DFT results

- monoclinic ZnCd3Mg2O6 [P2/m], [010] axis strained uniaxially by -1.5%: r2SCAN first-shell O bond distance (max.) 2.541 Å, avg. transverse strain εT 0.465 %
- monoclinic C7H8S [P21]: r2SCAN+D3(BJ) atomic volume 10.2 Å^3/atom
- monoclinic Co2Ni3 [C2/c]: r2SCAN net magnetization 1.19 μ_B/atom
- monoclinic V2Nb2C3 [C2/m]: HSE06 (remark: without LO-TO splitting) top zone-centre optical mode 736 cm^-1